## gaseous InF(OCH3)2
ωB97M-V//r²SCAN+rVV10 results
remark: only r2SCAN+rVV10 has a lab check's verdict
ΔE for 2 monomers → dimer, per dimer: -2.45 eV

## gaseous GaF(CH3)2
r²SCAN+rVV10 results
ΔE for 2 monomers → dimer, per dimer: -1.79 eV